Computed values

A Zn atom (bonded to 4 O; 3.45 Å from the defect) at interstitial H (charge +1; as a hydroxyl; nearest metals Zn at 2.3 Å, Zn at 2.5 Å, Ga at 2.6 Å, Zn at 2.8 Å and Zn at 2.9 Å) in amorphous gallium-zinc oxide (1:2 Ga:Zn) was studied in HSE06 on r²SCAN geometries (remark: such values missed their lab check; a learned potential made the glass), where its ⁶⁷Zn quadrupolar coupling constant C_Q equals 21.5 MHz. Within r²SCAN+rVV10, a ruthenium-on-aluminum substitution in cubic Al4Sb3As in P-43m, No. 215 (chemically ordered alloy) (remark: this charge state isn't settled) is found to have a closest ruthenium–arsenic distance, charge state -1 of 2.44 Å and an off-centre displacement of the Ru atom at charge -1 of 0.26 Å. Within DD-PBE0 on HSE06 geometries, a strontium-on-hafnium substitution adjacent to a copper interstitial defect in monoclinic HfO2 in P21/c, No. 14 (charge +2, spin 1/2, about C1 symmetry, nucleus: O with 2 Hf at 2.04 to 2.08 Å, 1 O at 2.09 Å and 1 Sr at 2.37 Å, with the most spin) is found to have a ¹⁷O hyperfine coupling (Axx + Ayy + Azz)/3 of -48.7 MHz, a ¹⁷O dipolar hyperfine coupling T (A∥ = a_iso + 2T) of -92.4 MHz, a quadrupolar coupling constant χ of oxygen-17 of -9.41 MHz and a Voronoi spin population of the atom of 0.564 electrons. the transition state for the gas-phase silylation reaction RuF5 + SiHCl3 → Ru(SiCl3)F4 + HF (quartet spin surface) was studied in ωB97X-D3(BJ), where its imaginary-mode wavenumber (magnitude) equals 1365 1/cm, its additional inter-reactant Ru–H bond distance equals 1.80 Å, its Ru-H Mayer bond order (extra bond between the reactants) equals 0.25, its q_Hirshfeld (first reactant fragment) equals -0.21 e and its summed atomic spin populations Σρ_spin of the reactant 1 fragment equals 2.99. Within DFT (r2SCAN), the Ru_Mo–S_Mo defect pair in cubic Mo in Im-3m, No. 229 (supercell of 108 sites, pair distance 3.27 Å, ideal sites 3.15 Å apart, 4 shared host neighbours) is found to have a d_min(S-Mo) of 2.58 Å and a displacement of S from the ideal lattice site of 0.13 Å. Within DFT-PBEsol, an indium interstitial defect in fluorite CaF2 (lowest-energy structure on the migration pathway) (remark: depends on the cell's size; a rival form or path lies close; not checked against measurements) is found to have a lowest eigenvalue of the elastic dipole tensor in charge state +1, with the Fermi level at the VBM (positive for lattice expansion) of 16.3 eV, a P2 (principal elastic dipole components ordered P1 ≤ P2 ≤ P3, positive = expansive), q = +1, EF = E_VBM of 16.3 eV and a P1 in the +1 charge state for EF = Ev (elastic dipole principal values ordered P1 ≥ P2 ≥ P3, positive for dilatation of the crystal) of 17.8 eV. TaCl5(ads) → TaCl4(ads) + Cl(ads) on Al3Ta(110) (Al termination, Ta precoverage 17.9 nm⁻²) (supercell area of 1.4 nm²) was studied in RPBE//rev-vdW-DF2 (remark: further bonds break past the saddle), where its transition-state energy referenced to the vapor-phase reactant equals -4.87 eV and its change in apparent activation energy relative to the clean surface, both measured from the gas phase equals -4.25 eV. Within rev-vdW-DF2, a parallel MoS2 bilayer whose stacking order changes from AbA BcB to AbA CaC as one layer slides over the other (with -2% biaxial strain applied, stacking notation starts at the bottom, capitals mark anions) (remark: not checked against measurements) is found to have an interlayer shear strength of 507 MPa. the aqueous equilibrium [AsO2(C2H3O2)(OH)]⁻ + C2H4O2 ⇌ [AsO(C2H3O2)2(OH)2]⁻ (ligand, in any protonation state: acetate) was studied in r²SCAN-D4/SMD//B3LYP-D4 with no outer waters (remark: not checked against measurements, and ωB97M-V/SMD's mean absolute error on binding constants is 9.3 log units), where its log10(Keq) at T = 25 °C equals -2.0. Within PBE0-D3(BJ)//ωB97X-D3(BJ), gaseous Rh(N(CH3)2)F5 (remark: spin-contaminated) is found to have an energy of the quartet relative to the doublet of 21.8 kJ/mol. An O atom (bonded to 1 In and 2 Ga at 1.82 to 2.19 Å) in amorphous indium-gallium oxide (1:2 In:Ga) (pristine, quenched model 7) was studied in DFT (r2SCAN) (remark: such values missed their lab check; a learned potential made the glass), where its ¹⁷O C_Q equals 5.00 MHz and its electric field gradient asymmetry parameter equals 0.74. B on Si's site next to Y on Hf's site in HfSiO4 in I41/amd (charge -1, spin 1/2, about Cs symmetry, nucleus: O with 1 B at 1.49 Å and 2 Hf at 2.21 to 2.45 Å, 2.04 Å from the atom with the most spin) was studied in r²SCAN on HSE06 geometries (remark: the sign means little, as η is near 1), where its quadrupolar coupling constant χ of oxygen-17 equals 8.61 MHz.